G0W0+BSE run on fluorite-type silica finished: refractive index at 589 nm with excitons = 2.033 [lab value: SiO2 (quartz, P3121): refractive index = 1.54 (rounded)]